Calculated properties

* hydroxylated ZrO2(-111) in the monoclinic phase, with 4.5 bridging OH/nm², bis(ethylcyclopentadienyl)ruthenium adsorbed on a full inhibitor layer of trimethoxy(propyl)silane (bound by Si(nPr)(OMe)3 + H* → SiC5H13O2* + CH4O; 2.3 per nm²), 1.33 nm² of surface per supercell: rev-vdW-DF2//r2SCAN+rVV10 (remark: not checked against measurements; includes a rearrangement of the surface) molecular adsorption energy (negative if bound) -0.57 eV
* isolated Zn atom on defective free-standing ML 1H-NbS2 (one V_S, upper S sublayer): r2SCAN+rVV10 on rev-vdW-DF2 geometries (remark: not checked against measurements; from below, a trap on the path costs more to leave; noisy, as this method makes the sheet falsely magnetic) barrier to pass through the sheet from where it lands (from above) 2.69 eV, barrier to pass through the sheet from where it lands (from below) 2.16 eV
* atomic O adsorbed on a free sheet of graphene, 0.77 adsorbates per nm²: r2SCAN+rVV10 deformation energy of the surface 0.86 eV, interaction energy of the deformed adsorbate and surface -2.63 eV, nonlocal dispersion term of the adsorption energy -0.08 eV, zero-point energy change on adsorption 0.10 eV, highest harmonic wavenumber of the adsorbate 1289 cm-1
* gas-phase dissociative electron attachment e⁻ + InMe(nPr) → InMe + nPr⁻: B2GP-PLYP-D3(BJ)//ωB97X-D3(BJ) (remark: not checked against measurements) thermochemical threshold energy at 0 K 1.00 eV
* H_i in a-In-Ga-O (In:Ga = 2:1), mean over samples: r2SCAN + transition-state theory (remark: a learned potential made the glass; the activation energy is too high, to judge by measurements) log10 of the defect's diffusivity in cm²/s (charge +1, at 100 °C) -19.0, log10 of the defect's diffusivity in cm²/s (charge +1, at 200 °C) -15.3, log10 of the defect's diffusivity in cm²/s (charge +1, at 300 °C) -12.9, log10 of the defect's diffusivity in cm²/s (charge +1, at 400 °C) -11.2
* M-phase (P21/c) Hf0.5Zr0.5O2 (-101) film with 4 layers of metal ions and vacuum on both sides, bare, with alternating planes of hafnium and zirconium: one-shot HSE06 on r2SCAN+rVV10 orbitals and geometries (remark: not checked against measurements; the film left that phase as it relaxed, and what it became depends on the search) excess energy per surface area (mean of both faces, relative to the crystal) 1.321 J/m², energy relative to the bulk monoclinic (P21/c) phase 722.3 meV per cation
* OH- and NH-terminated β-Si3N4(0001) (6.0 OH/nm², 6.0 NH/nm²), reaction O-[C3H9Si]* + HfCl4 → O-HfCl3* + [C3H9Si]Cl at a full inhibitor layer of (dimethylamino)trimethylsilane (bound by SiMe3(NMe2) + H* → SiC3H9* + C2H7N; 2.0 per nm²), 1.50 nm² of surface per supercell: r2SCAN+rVV10 (remark: not checked against measurements; the slab has a lower form) transition-state energy (relative to the separated reactants) 1.50 eV, activation barrier (from the adsorbed state) 1.85 eV, reaction energy (from the separated reactants to the adsorbed products) 0.45 eV, reaction energy (from the separated reactants to the separated products) 0.64 eV
* Al2Cu in I4/mcm, N_{i} migration: DFT-r2SCAN (remark: not checked against measurements) migration barrier for diffusion along [001] (without zero-point energy) 1.78 eV, migration barrier for diffusion along [001] (with zero-point energy) 1.75 eV
* low-density amorphous InGaZnO4 (5.24 g/cm³), In atom (neighbours O at 2.10, 2.11, 2.12, 2.14 and 2.17 Å; nearest metal Ga at 3.13 Å; 4.79 Å from the defect) at an O vacancy (charge +1; the missing O was bonded to 2 Ga and 2 Zn; nearest metals Ga at 1.7 Å, Zn at 2.1 Å, Zn at 2.3 Å, Ga at 2.6 Å and Zn at 3.5 Å): HSE06 on r2SCAN geometries (remark: a learned potential made the glass; the structure isn't a minimum in HSE06; this form is never the stable one in HSE06) net s spin on the atom (in its PAW sphere) 0.005 electrons, net p spin on the atom (in its PAW sphere) 0.003 electrons, net d spin on the atom (in its PAW sphere) 0.001 electrons
* antipolar Pbca phase of Hf0.5Zr0.5O2 with Ca substituted on 3.12% of the cation sites and 1.56% of the O sites vacant for charge compensation, in-plane lattice fixed to the polar phase's (111) plane at -1% biaxial strain, most stable orientation of this phase, one Zr16Hf15CaO63 special quasirandom structure: HSE06 on r2SCAN+rVV10 geometries (remark: not checked against measurements) energy relative to the polar Pca21 film -12.8 meV per formula unit
* amorphous InGaZnO_x (In/Ga/Zn molar ratio 2/1/2), In atom (bonded to 5 O at 2.08 to 2.15 Å), defect-free, melt-quenched sample 1: r2SCAN with semicore states (remark: such values missed their lab check, which had only other elements; a learned potential made the glass) quadrupole coupling C_Q of ¹¹⁵In 296 MHz
* formation of the AlH2⁺/SiH3O⁻ ion pair in electron collisions with free AlH2(OSiH3) molecules: ωB97M-V//ωB97X-D3(BJ) (remark: not checked against measurements) thermochemical threshold energy at 0 K 9.65 eV